DFT results

Task: estimate the hybrid DFT (HSE06) result for Hf substitutional at the Mo site of freestanding single-layer 2H-MoS<sub>2</sub> (remark: such sites, shapes and spins missed their lab check).
Answer: nearest-neighbor Hf–S distance in charge state +1 2.50 Å, atomic charge of Hf by Bader partitioning, total charge +1 2.03 e, nearest-neighbor Hf–S distance in charge state 0 2.49 Å, atomic charge of Hf by Bader partitioning, total charge 0 2.01 e, total magnetic moment (spin only) in charge state -1 1 Bohr magnetons and nearest-neighbor Hf–S distance in charge state -1 2.47 Å

Task: estimate the r2SCAN-D4/SMD//B3LYP-D4 with 12 explicit outer waters result for the aqueous equilibrium [Ce(C2H3O2)(H2O)7]²⁺ ⇌ [Ce(C2H3O2)(OH)(H2O)5]⁺ + H2O + H⁺ (ligand, in any protonation state: acetate) (remark: the same calculation in ωB97M-V/SMD missed its lab check; the method's mean absolute error on like measurements is 2.6 log units; Ce's f orbital was held fixed, which can move it by several kJ/mol).
Answer: dissociation constant (pKa, 25 °C) 4.5

Task: estimate the B2GP-PLYP-D3(BJ)//ωB97X-D3(BJ) result for the gas-phase dissociative electron attachment e⁻ + CoH2F → CoHF + H⁻ (remark: not checked against measurements; a ground state's spin is unsure; a species has a lower, rearranged form).
Answer: thermochemical threshold E<sub>th</sub>(0 K) 0.19 eV

Task: estimate the r2SCAN+rVV10 result for a full inhibitor layer of imidazole (bound by imidazole → imidazole*) on amorphous SiO<sub>2</sub> with 4.1 OH/nm² (surface cell area 1.45 nm², 4.8 molecules nm⁻²) (remark: one patch of a glass that a learned potential made; some protons have moved; the slab has a lower form; this layer may not form).
Answer: fractional coverage based on van der Waals radii 0.88, diameter of the widest gap between adsorbed molecules 2.0 Å and mean height of the topmost atoms of the molecules above the surface 4.0 Å

Task: estimate the DFT (r2SCAN) result for an O atom (bonded to 3 In and 1 Zn; 3.99 Å from the defect) at interstitial H (charge -1; as H on metal; nearest metals In at 1.8 Å, In at 1.9 Å, Zn at 2.9 Å, In at 3.0 Å and Zn at 3.4 Å) in amorphous oxide of In and Zn in the atomic ratio 2:1 (remark: such values missed their lab check; a learned potential made the glass; usually not the lowest form at this charge; the sign means little, as η is near 1).
Answer: ¹⁷O QCC (C_Q) -2.66 MHz and EFG asymmetry parameter η 0.93

Q: What does DD-r2SCAN give for Cl on O's site next to a vacancy of Zr in monoclinic ZrO2 in P21/c (in its lowest form at each charge) (remark: not checked against measurements)?
A: The lowest principal value of the elastic dipole tensor for q = -3, E<sub>F</sub> = E<sub>VBM</sub> (positive = expansive) is 5.5 eV, the middle principal elastic dipole moment at charge -3, Fermi level at VBM (sign convention: positive expands the crystal) is 9.2 eV and the P<sub>1</sub> in the -3 charge state for E<sub>F</sub> = E<sub>v</sub> (elastic dipole principal values ordered P<sub>1</sub> ≥ P<sub>2</sub> ≥ P<sub>3</sub>, positive for dilatation of the crystal) is 20.5 eV.

Task: estimate the RPBE ΔSCF on r2SCAN+rVV10 geometries result for a Hf atom (bonded to 4 N, and to 3 Co of the surface) of intact adsorbed Hf(NEtMe)4 on uncovered (111) face of CoSi<sub>2</sub> with a terminal silicon–cobalt–silicon trilayer (coverage 0.91 × 10¹⁴ cm⁻²) (remark: not checked against measurements; less sure for a transition metal in a compound).
Answer: core-level Hf 4f7/2 binding-energy shift (relative to Hf bonded to 4 N in gaseous Hf(NEtMe)4, after adding the adsorbate-free surface's work function) 0.86 eV

Task: estimate the ωB97M-V//r2SCAN+rVV10 result for the ligand transfer F* + Sn(acac)2 → acac* + SnF(acac), which hands acac to a top La atom (originally bonded to 9 F) on LaF3(0001) (1.33 nm² cell) (remark: not checked against measurements).
Answer: adsorption energy of the unreacted molecule (negative = exothermic) -1.62 eV and reaction energy to the adsorbed products, referenced to the separated reactants, excluding desorption -1.19 eV

Q: What does ωB97M-V/SMD//B3LYP-D4 give for Ga-O bond breaking by HF(aq) in Ga<sub>2</sub>O<sub>3</sub> modeled as a GaF<sub>2</sub>(H<sub>2</sub>O)-OGa(OH)<sub>2</sub>(H<sub>2</sub>O) cluster (3 additional explicit H₂O, etchant at 1 mol L⁻¹, path starting with binding of the new group at the metal center) (remark: this method missed its lab check; includes the metal's uptake of water; the metal may hold too few waters; forms with a further bridge, which can be much lower, were left out)?
A: The ΔE<sub>elec</sub> of the reactant complex vs. separated reactants is -86.2 kJ/mol, the electronic energy of the first transition structure (Ga–F formation accompanied by H transfer) measured from the reactants at infinite separation is -72.2 kJ/mol, the relative electronic energy of the intermediate with the bond uncleaved and a new ligand other than water at the metal center (separated reactants = 0) is -104.0 kJ/mol, the electronic energy ΔE of the second TS (rupture of the Ga–O bond) measured from the separated reactants is -82.2 kJ/mol and the electronic energy ΔE of the product complex referenced to the free reactants is -96.4 kJ/mol.

Task: estimate the DFT (LDA) result for (Mg, Si)-codoped w-AlN with Mg on 4.17% and Si on 4.17% of cation sites (relaxed lattice parameters and positions (zero stress), one Al<sub>44</sub>Mg<sub>2</sub>Si<sub>2</sub>N<sub>48</sub> SQS, no configurational averaging) (remark: not checked against measurements).
Answer: a-axis lattice constant 3.091 Å and cell parameter c 4.949 Å

Q: What does PBEsol + spin-orbit coupling + Boltzmann transport give for fcc Ir(100) capped with an ordered single layer of H at one atom per primitive surface unit cell (primitive surface mesh) (remark: the same calculation in r2SCAN missed its lab check; the layer's order was imposed; the layer has no moiré or disorder to scatter from)?
A: The fraction of drift momentum lost in surface scattering, 1 - p (0 if specular) is 0.267 and the surface-scattering contribution to the resistivity–thickness product per surface, thick-film limit is 2.05 μΩ cm nm.

Q: What does transition-state theory on rev-vdW-DF2//r2SCAN+rVV10 give for the reaction O-H* + TiCl4 → O-TiCl3* + HCl at a full inhibitor layer of butanethiol (bound by BuSH + OH* → C4H9S* + H2O; 2.7 per nm²), less one molecule per cell, on amorphous TiO<sub>2</sub> with 4.1 OH/nm² (1.46 nm² supercell, gas pressure 10 Pa) (remark: not checked against measurements; a higher saddle may lie on the way; an unconfirmed saddle; one patch of a glass that a learned potential made; with estimated vibrations)?
A: The Arrhenius activation energy at 250 °C, relative to the adsorbed state is 0.78 eV, the lg(k/s⁻¹) for the reaction starting from the adsorbed state, 250 °C is 5.5 and the log10 of the reaction probability per impingement at T = 250 °C is -0.1.

Task: estimate the rev-vdW-DF2 result for RhHCl<sub>2</sub>* on Al/Rh-terminated RhAl(110).
Answer: shortest Rh–Al bond length between adsorbate and surface 2.27 Å, shortest bond from adsorbate Rh to surface Rh 2.86 Å, shortest Cl–Rh bond length between adsorbate and surface 2.52 Å, shortest H–Rh bond length between adsorbate and surface 1.86 Å, longest intra-adsorbate Rh-Cl bond length 2.54 Å and adsorbate Rh–H bond length 1.68 Å

Q: What does B3LYP-D4/C-PCM give for the third transition state in the aqueous cleavage of the Si-N bond of Si(OH)3-NHSiF3 (a cluster model of silicon nitride) by HF with H3O⁺ (3 further explicit waters, etchant at 1 mol/L, its parts already together, associative path; at this point: H transfer)?
A: The length of the Si–N bond to the leaving group is 1.829 Å and the imaginary frequency (absolute value) is 922 cm^-1.

Task: estimate the r2SCAN+rVV10 result for ZrO<sub>2</sub> (polar orthorhombic, Pca2_1) with Ce on 6.25% of cation sites, dopants filling adjacent cation planes in turn, the planes perpendicular to the orthorhombic c axis of the polar phase (mechanically free, Zr<sub>30</sub>Ce<sub>2</sub>O<sub>64</sub> cell, monodomain, long axis as 1, polarization as 3, sign of P taken from the fluorite reference) (remark: not checked against measurements).
Answer: e<sub>33</sub> -1.85 C/m², e<sub>31</sub> -1.69 C/m², e<sub>32</sub> -2.01 C/m², e<sub>15</sub> -0.22 C/m² and e<sub>24</sub> 0.73 C/m²

Task: estimate the r2SCAN-D4//ωB97X-D3(BJ) result for Mo(CO)₅ + HI → MoHI(CO)₅ (gas phase, oxidative addition) (remark: the same calculation in ωB97M-V missed its lab check on activation energies; part of the path wasn't followed, so the barrier may be higher; one step's saddle wasn't found in DFT).
Answer: H(TS) − ΣH(isolated starting reactants) at 298 K for step 2 of 2 on the singlet path -67.7 kJ/mol

Q: What does HSE06 on r2SCAN geometries give for an In atom (bonded to 6 O at 2.13 to 2.38 Å) in amorphous oxide of In and Zn in the atomic ratio 1:3 (pristine, quenched model 2) (remark: such values missed their lab check, which had only other elements; a learned potential made the glass)?
A: The QCC C_Q for In-115 is 129 MHz.

Task: estimate the harmonic transition-state theory on optB88-vdW//rev-vdW-DF2 result for the reaction Rh(C2H4)2(Cp)* → Rh(C2H4)(Cp)* + C2H4* on Rh(111) precovered with 3.8 NH per nm² (simulation cell of 1.57 nm² in the surface plane) (remark: the same calculation in rev-vdW-DF2 missed its lab check on clean surfaces' barriers; only an estimate, as no saddle converged; may be too fast, as any rise to the separated fragments isn't counted).
Answer: log10 of the forward rate coefficient in s⁻¹ at 200 °C 4.0, log10 of the forward rate coefficient in s⁻¹ at 300 °C 6.0 and log10 of the forward rate coefficient in s⁻¹ at 400 °C 7.4

Task: estimate the r2SCAN-D4//ωB97X-D3(BJ) result for the gas-phase reaction Hf(CH3O)3Cp + cyclo[CH2SiH2CH2SiH2] → Hf(CH2SiH2CH2SiH2(cyclo[CHCHCHCHCH]))(CH3O)3 (second reactant: a molecular model of a carbosilane ring of two Si; surface modeled: a low-k organosilicate) (remark: not checked against measurements).
Answer: reaction enthalpy ΔH<sub>r</sub> (298 K) 34.4 kJ/mol

Task: estimate the r2SCAN-D4//ωB97X-D3(BJ) result for the gas-phase ion-pair formation e⁻ + WOS → WS⁺ + O⁻ + e⁻ (remark: not checked against measurements; a ground state's spin is unsure).
Answer: thermochemical threshold E<sub>th</sub>(0 K) 13.26 eV

Q: What does scalar-relativistic ωB97M-V give for an isolated pair of neutral Cl and Mo atoms (lowest electronic state found, head-on collision, by centre-of-mass energy) (remark: not checked against measurements)?
A: The r<sub>min</sub>(E = 1000 eV) is 0.547 Å and the r<sub>min</sub>(E = 3000 eV) is 0.3744 Å.

Task: estimate the DFT (PBEsol) result for randomly placed Mo vacancies in MoSi2 in I4/mmm (3.2 per 100 lattice sites, or 10% of the Mo sites).
Answer: d<sub>min</sub>(Mo–Mo) 3.13 Å, shortest Mo–Si distance 2.54 Å and d<sub>min</sub>(Si–Si) 2.44 Å

Q: What does r2SCAN+rVV10 give for antipolar orthorhombic (Pbca) ZrO2 with Si on 6.25% of the cation sites (clamped to the polar phase's (111) plane at +3% biaxial strain, in its own lowest orientation, one quasi-random Zr30Si2O64 cell)?
A: The effective number of nearest neighbors of Si is 4.3, the average bond length l<sub>av</sub> of Si is 1.723 Å, the effective number of nearest neighbors of Zr is 6.6, the average bond length l<sub>av</sub> of Zr is 2.163 Å, the effective number of nearest neighbors of O is 3.1 and the average bond length l<sub>av</sub> of O is 2.107 Å.

Q: What does RPBE on rescaled r2SCAN geometries give for a free-standing 1.15 nm thick (111) film of Al in Fm-3m (5 atomic layers, with 7.3 H atoms/nm² adsorbed in an ordered layer on the top face, 300 K, current along [1-21]) (remark: not checked against measurements)?
A: The G<sub>ball</sub>/W (ΔE<sub>F</sub> = -0.2 eV) is 14.1 G₀/nm, the G<sub>ball</sub>/W (ΔE<sub>F</sub> = -0.1 eV) is 14.5 G₀/nm, the G<sub>ball</sub>/W (ΔE<sub>F</sub> = +0.1 eV) is 15.3 G₀/nm and the G<sub>ball</sub>/W (ΔE<sub>F</sub> = +0.2 eV) is 15.2 G₀/nm.